Calculated properties

HSE06 gives silver metasilicate (P2$_1$2$_1$2$_1$) a calculated E$_g$ (direct) of 2.02 eV.